First-principles data

the first intermediate in the aqueous cleavage of the Si-O bond of Si(OSiH3)2(NH2)-OSiH3 (a cluster model of silicon oxynitride) by HF with H3O⁺, 3 further explicit waters, etchant at 1 mol/L, its parts already together, associative path; at this point: adduct | ωB97M-V/SMD//B3LYP-D4 | Wiberg bond order (WBO) of the silicon–oxygen bond to the leaving group 0.68 | IAO charge on the central Si atom 1.89 e | net atomic charge of the leaving O from IAO population analysis -1.00 e | WBI of the newly formed Si–F bond 0.48
second transition state in the aqueous cleavage of the Si-O bond of Si(CH3)3-OSi(OH)3 (a cluster model of a silylated oxide or low-k film) by HO2⁻ (keeping its O-O bond), 3 further explicit waters, etchant at 1 mol/L, associative path; at this point: Si-O breaks | ωB97M-V/SMD//B3LYP-D4 | Wiberg bond order (WBO) of the silicon–oxygen bond to the leaving group 0.20 | IAO charge on the central Si atom 1.52 e | net atomic charge of the leaving O from IAO population analysis -1.03 e
second intermediate in the aqueous cleavage of the Si-O bond of Si(OH)2-O in the ring Si(OH)2O(SiH2O) (a cluster model of strained SiO2) by H3PO4, 3 further explicit waters, etchant at 1 mol/L, associative path; at this point: adduct | ωB97M-V/SMD//B3LYP-D4 | Wiberg bond order (WBO) of the silicon–oxygen bond to the leaving group 0.69 | IAO charge on the central Si atom 1.88 e | net atomic charge of the leaving O from IAO population analysis -1.04 e
Si(CH3)3-OH (solvent: water), before any attack on the bond shown by the dash | ωB97M-V/SMD//B3LYP-D4 | Wiberg bond order (WBO) of the silicon–oxygen bond to the leaving group 0.73 | IAO charge on the central Si atom 1.61 e | net atomic charge of the leaving O from IAO population analysis -0.92 e | ε_HOMO -10.185 eV | LUMO eigenvalue (state may have diffuse character) 0.965 eV
third intermediate in the aqueous cleavage of the Si-O bond of SiF3-OSi(OSiH3)3 (a cluster model of SiO2) by F⁻, 3 further explicit waters, etchant at 1 mol/L, associative path; at this point: adduct | ωB97M-V/SMD//B3LYP-D4 | Wiberg bond order (WBO) of the silicon–oxygen bond to the leaving group 0.32 | IAO charge on the central Si atom 1.98 e | net atomic charge of the leaving O from IAO population analysis -0.85 e
third transition state in the aqueous cleavage of the Si-O bond of Si(OH)F2-OSiH3 (a cluster model of SiO2) by NH2OH (by its O), 3 further explicit waters, etchant at 1 mol/L, associative path; at this point: 3 H transfers | ωB97M-V/SMD//B3LYP-D4 | Wiberg bond order (WBO) of the silicon–oxygen bond to the leaving group 0.50 | IAO charge on the central Si atom 1.87 e | net atomic charge of the leaving O from IAO population analysis -0.98 e
the first transition state in the aqueous cleavage of the Si-O bond of Si(OH)3-OB(OH)2 (a cluster model of borosilicate glass) by water (helped by H3PO4), 3 further explicit waters, etchant at 1 mol/L, associative path; at this point: Si-O forms | ωB97M-V/SMD//B3LYP-D4 | Wiberg bond order (WBO) of the silicon–oxygen bond to the leaving group 0.62 | IAO charge on the central Si atom 1.91 e | net atomic charge of the leaving O from IAO population analysis -0.87 e | Si-O WBO (bond being formed) 0.22
transition state in the aqueous cleavage of the Si-O bond of SiH3-OSiH3 (a cluster model of hydrogen silsesquioxane) by water (helped by H3PO4), 3 further explicit waters, etchant at 1 mol/L, direct path with no adduct; at this point: Si-O forms, Si-O breaks and 3 H transfers | ωB97M-V/SMD//B3LYP-D4 | Wiberg bond order (WBO) of the silicon–oxygen bond to the leaving group 0.32 | IAO charge on the central Si atom 0.98 e | net atomic charge of the leaving O from IAO population analysis -0.86 e | Si-O WBO (bond being formed) 0.48
second transition state in the aqueous cleavage of the Si-O bond of SiH2(OSiH3)-OSiH3 (a cluster model of hydrogen silsesquioxane) by water, 3 further explicit waters, in pure water, associative path; at this point: H transfer | ωB97M-V/SMD//B3LYP-D4 | Wiberg bond order (WBO) of the silicon–oxygen bond to the leaving group 0.54 | IAO charge on the central Si atom 1.36 e | net atomic charge of the leaving O from IAO population analysis -1.06 e
first intermediate in the aqueous cleavage of the Si-O bond of Si(OH)2F-OSi(OH)3 (a cluster model of SiO2) by HF2⁻ with NH4⁺, 3 further explicit waters, etchant at 1 mol/L, its parts already together, associative path; at this point: adduct | ωB97M-V/SMD//B3LYP-D4 | Wiberg bond order (WBO) of the silicon–oxygen bond to the leaving group 0.67 | IAO charge on the central Si atom 1.95 e | net atomic charge of the leaving O from IAO population analysis -1.02 e
the intermediate in the aqueous cleavage of the Si-O bond of Si(CH3)3-OSi(OH)3 (a cluster model of a silylated oxide or low-k film) by OH⁻, 3 further explicit waters, etchant at 1 mol/L, associative path; at this point: adduct | ωB97M-V/SMD//B3LYP-D4 | Wiberg bond order (WBO) of the silicon–oxygen bond to the leaving group 0.45 | IAO charge on the central Si atom 1.51 e | net atomic charge of the leaving O from IAO population analysis -1.06 e
first intermediate in the aqueous cleavage of the Si-O bond of SiF3-OSi(CH3)3 (a cluster model of a silylated oxide or low-k film) by H3PO4, 3 further explicit waters, etchant at 1 mol/L, associative path; at this point: adduct | ωB97M-V/SMD//B3LYP-D4 | Wiberg bond order (WBO) of the silicon–oxygen bond to the leaving group 0.72 | IAO charge on the central Si atom 2.00 e | net atomic charge of the leaving O from IAO population analysis -1.00 e
intermediate in the aqueous cleavage of the Si-O bond of SiF3-OPO(OH)2 (a cluster model of phosphosilicate glass) by OH⁻, 3 further explicit waters, etchant at 1 mol/L, associative path; at this point: adduct | ωB97M-V/SMD//B3LYP-D4 | Wiberg bond order (WBO) of the silicon–oxygen bond to the leaving group 0.52 | IAO charge on the central Si atom 2.02 e | net atomic charge of the leaving O from IAO population analysis -1.00 e
fourth transition state in the aqueous cleavage of the Si-O bond of SiF3-OB(OH)3⁻ (a cluster model of borosilicate glass) by HF with H3O⁺, 3 further explicit waters, etchant at 1 mol/L, its parts already together, associative path; at this point: H transfer | ωB97M-V/SMD//B3LYP-D4 | Wiberg bond order (WBO) of the silicon–oxygen bond to the leaving group 0.40 | IAO charge on the central Si atom 1.99 e | net atomic charge of the leaving O from IAO population analysis -0.73 e
third transition state in the aqueous cleavage of the Si-O bond of Si(OSi(OH)3)F2-OSi(OH)3 (a cluster model of SiO2) by HF with H3O⁺, 3 further explicit waters, etchant at 1 mol/L, its parts already together, associative path; at this point: Si-O breaks | ωB97M-V/SMD//B3LYP-D4 | Wiberg bond order (WBO) of the silicon–oxygen bond to the leaving group 0.27 | IAO charge on the central Si atom 2.08 e | net atomic charge of the leaving O from IAO population analysis -0.86 e
first transition state in the aqueous cleavage of the Si-O bond of Si(CH3)(OH)2-OSiH3 (a cluster model of a low-k organosilicate) by H3PO4, 3 further explicit waters, etchant at 1 mol/L, associative path; at this point: Si-O forms | ωB97M-V/SMD//B3LYP-D4 | Wiberg bond order (WBO) of the silicon–oxygen bond to the leaving group 0.65 | IAO charge on the central Si atom 1.80 e | net atomic charge of the leaving O from IAO population analysis -1.03 e | Si-O WBO (bond being formed) 0.21